Calculated properties

## the reaction Ru(CO)4* → Ru(CO)3* + CO* on Ru/Si-terminated CsCl-type RuSi(110) precovered with 3.1 N(CH3)2 per nm², 0.97 nm² cell
rev-vdW-DF2 results
remark: this method missed its lab check on clean surfaces' barriers; the surface itself rearranges
activation barrier from the adsorbed reactant: 0.89 eV
energy of the transition state relative to the gas-phase reactant: -2.52 eV

## Ir (Fm-3m), Sb in solid solution
r2SCAN meta-GGA results
remark: this method missed its lab check on differences between solutes
equilibrium activation energy of diffusion by vacancies, from its most stable site: 3.74 eV

## one B atom on a free-standing h-BN monolayer with a single-hexagon pore (six atoms removed), each of the 6 pore-edge atoms saturated by one H, where it comes down on the surface
rev-vdW-DF2 on r2SCAN+rVV10 geometries results
net spin moment: 1 μB

## gaseous InMe(PH3), name: methyl(phosphine)indium
binary-encounter-Bethe (BEB) theory on G0W0 levels//ωB97X-D3(BJ) results
remark: not checked against measurements
electron energy at the peak of the ionization cross section: 63 eV

## AlN(0001) with 0.75 ML NH₂ and 0.25 ML NH₃ on top Al sites, recoil ejection of NH3 from the surface, 2.618 eV of recoil energy imparted along the outward normal to the entire NH₃ moiety, attached via 1 N–Al bond with its N lying 0.61 Å beneath the topmost atom, 1.00 nm² simulation cell, 0 K, single run
r2SCAN molecular dynamics results
remark: may be off, as the trajectory didn't conserve energy well
greatest force pulling the NH3 back: 2.05 eV/Å
rise of the NH3 at the greatest force: 0.45 Å
angle of its flight from the normal (as the NH3 comes clear): 27 degrees
kinetic energy of its lateral motion (as the NH3 comes clear): 0.03 eV
kinetic energy of its rotation and vibration (as the NH3 comes clear): 0.03 eV
kinetic energy of the slab (as the NH3 comes clear): 0.37 eV

## amorphous Ta3N5, reaction Ta-N + H2 → Ta-H + H-N of one molecule with one Ta-N bond, at one 2.01 Å bond picked as typical, with the attacked Ta bonded to 6 N, and the leaving N to 4 Ta at angles of 87°, 94° and 152° to the bond, in the product
r2SCAN+rVV10 results
remark: a learned potential made the glass; other bonds change too; the attacked bond doesn't fully break
Bader charge of the attacked Ta: 2.49 e
Bader charge of the leaving N: -1.50 e
Bader charge of the molecule's attacking H: -0.45 e
Bader charge of the transferred H: 0.38 e

## amorphous In-Ga-Zn oxide (In:Ga:Zn = 2:1:1), Ga atom (bonded to 4 O; 3.45 Å from the defect) at an O vacancy with one H 2.1 Å away (charge -1; as H on metal; the missing O was bonded to 2 In and 1 Ga; the metals nearest to the vacant site are Ga at 1.5 Å, In at 1.7 Å, In at 2.3 Å, Ga at 3.8 Å and In at 3.9 Å)
LAK on r2SCAN geometries results
remark: such values missed their lab check; a learned potential made the glass; metals trap two of the electrons, and in HSE06 such forms are almost never as stable as charge +1
quadrupole coupling C_Q of ⁷¹Ga: 20.0 MHz

## amorphous multicomponent oxide with In, Ga and Zn cations in a mole ratio of 2:1:3, nearest metal to an H on metal at an O vacancy holding two H (charge 0)
r2SCAN ΔSCF results
remark: not checked against measurements; a learned potential made the glass
core-level In 3d binding-energy shift (relative to its element's mean in the defect-free film, mean over 7 sites where that is In): 0.00 eV
core-level In 3d binding-energy shift (relative to its element's mean in the defect-free film, lowest of 7 sites where that is In): -0.34 eV
core-level In 3d binding-energy shift (relative to its element's mean in the defect-free film, highest of 7 sites where that is In): 0.28 eV
scatter (1σ) of the core-level In 3d binding-energy shift (over 7 sites where that is In): 0.19 eV
core-level In 3d binding-energy shift (relative to its element's mean in the defect-free film, mean over the 3 sites where it's bonded to 4 O and 1 H): 0.09 eV
core-level In 3d binding-energy shift (relative to its element's mean in the defect-free film, mean over the 4 sites where it's bonded to 5 O and 1 H): -0.07 eV

## adsorbed SiHI₂ on Sc–Si-terminated ScSi(010) (lattice constants ordered c < a < b)
rev-vdW-DF2 results
remark: this method missed its lab check; some starts fell apart, so it may be short-lived
formation energy (against HI(g), SiH4(g) and H2(g)): -3.90 eV

## ordered Hf₀.₅Zr₀.₅O₂ (Pc), La_Hf–Mg_Hf center, polar orthorhombic phase, Hf and Zr in alternate (001) planes, charge 0, spin 1/2, about C1 symmetry, nucleus: O with 2 Zr at 2.03 to 2.04 Å and 1 La at 2.36 Å, 2.61 Å from the atom with the most spin
DD-PBE0 on HSE06 geometries results
remark: a lower, rearranged state exists
isotropic ¹⁷O hyperfine coupling a: -5.83 MHz
axial ¹⁷O hyperfine coupling b (A∥ = a + 2b): -5.48 MHz
quadrupole coupling eQVzz/h of ¹⁷O: 0.97 MHz
net spin on the atom (in its Voronoi cell): 0.031 electrons

## a-InGaO (In:Ga = 2:1), O atom (bonded to 2 In and 1 Ga; to 3 In and 1 Ga without the defect; 2.71 Å from the defect) at an O vacancy holding one H (charge +1; as H on metal; the missing O was bonded to 2 In and 1 Ga; nearest metals In at 1.9 Å, Ga at 2.0 Å, In at 2.5 Å, In at 3.4 Å and In at 3.4 Å)
r2SCAN meta-GGA results
remark: such values missed their lab check; a learned potential made the glass
quadrupole coupling C_Q of ¹⁷O: 5.26 MHz
field-gradient asymmetry η: 0.03

## transition state for diffusion of C into the Ni-terminated δ-Ni2Si(100) surface, b < a < c, 1.9 × 10¹⁴ cm⁻² C, between the most stable sites down to 2.15 Å and from 2.15 to 4.3 Å below the surface
rev-vdW-DF2 results
remark: the saddle leads to a state with a displaced host atom
largest displacement of a host atom: 1.96 Å
strain energy of the host lattice: 2.03 eV